Calculations on CF3 on clean Ir(111) (undissociated, 0.98 molecules/nm²) with rev-vdW-DF2 yield a shortest C-Ir bond length between adsorbate and surface of 2.08 angstrom.